{"compound": "α-In2Se3-prototype Al2Se3 bilayer (top layer fourfold side down, bottom layer fourfold side up) sliding from AcBbA BcCaB to AcBbA CaAbC", "system": "stacking order: bottom → top, anions: uppercase", "method": "r²SCAN+rVV10", "remark": "not checked against measurements", "FK-model line energy of a shear stacking boundary [eV/nm]": 0.728, "tensile DW energy (FK model) [eV/nm]": 1.246, "domain wall (DW) width (tensile type, Frenkel-Kontorova estimate) [nm]": 8.58}
{"compound": "bilayer of ZrSSe (Se-Zr-S from the bottom) on ZrSSe (S-Zr-Se from the bottom) sliding from AbC AcB to AbC BaC stacking", "system": "stacking order: bottom → top, anions: uppercase", "method": "optB86b-vdW", "remark": "not checked against measurements; sensitive to the choice of valence shells", "FK-model line energy of a shear stacking boundary [eV/nm]": 0.654, "tensile DW energy (FK model) [eV/nm]": 1.035, "domain wall (DW) width (tensile type, Frenkel-Kontorova estimate) [nm]": 6.67}
{"compound": "WSSe homobilayer with atomic sequence S-W-Se-Se-W-S from the bottom, on the sliding pathway from AbA BcB to AbA CaC", "system": "P⊥ = 2 GPa, sites bottom → top, anions uppercase", "method": "optB86b-vdW", "remark": "not checked against measurements; sensitive to the choice of valence shells", "FK-model line energy of a shear stacking boundary [eV/nm]": 1.237, "tensile DW energy (FK model) [eV/nm]": 1.948, "domain wall (DW) width (tensile type, Frenkel-Kontorova estimate) [nm]": 5.14}
{"compound": "bilayer CaI2 in antiparallel alignment as it slides from the AbC AcB to the AbC BaC configuration", "system": "stacking order: bottom → top, anions: uppercase", "method": "optB86b-vdW", "remark": "not checked against measurements; sensitive to the choice of valence shells", "FK-model line energy of a shear stacking boundary [eV/nm]": 0.385, "tensile DW energy (FK model) [eV/nm]": 0.611, "domain wall (DW) width (tensile type, Frenkel-Kontorova estimate) [nm]": 4.54}
{"compound": "parallel GaTe bilayer (GaSe prototype) translating from AbbA BccB to AbbA CaaC stacking", "system": "stacking order: bottom → top, anions: uppercase", "method": "r²SCAN+rVV10", "remark": "not checked against measurements", "FK-model line energy of a shear stacking boundary [eV/nm]": 0.721, "tensile DW energy (FK model) [eV/nm]": 1.147, "domain wall (DW) width (tensile type, Frenkel-Kontorova estimate) [nm]": 6.92}
{"compound": "parallel-stacked MoSi2N4 bilayer on the sliding path from AbBcBbA BcCaCcB to AbBcBbA CaAbAaC stacking", "system": "P⊥ = 8 GPa, sites bottom → top, anions uppercase", "method": "r²SCAN+rVV10", "remark": "not checked against measurements", "FK-model line energy of a shear stacking boundary [eV/nm]": 2.832, "tensile DW energy (FK model) [eV/nm]": 4.749, "domain wall (DW) width (tensile type, Frenkel-Kontorova estimate) [nm]": 6.91}
{"compound": "AbBcA BaCcB → AbBcA CbAaC slide of an α-In2Se3-type In2S3 bilayer, upper layer fourfold side up, lower fourfold side down", "system": "in-plane lattice strained -2% along both axes, site letters run upward, cations lowercase and anions uppercase", "method": "optB86b-vdW", "remark": "not checked against measurements; a layer's own planes slip at some shifts, so it may keep its form only by symmetry", "FK-model line energy of a shear stacking boundary [eV/nm]": 0.662, "tensile DW energy (FK model) [eV/nm]": 1.245, "domain wall (DW) width (tensile type, Frenkel-Kontorova estimate) [nm]": 6.50}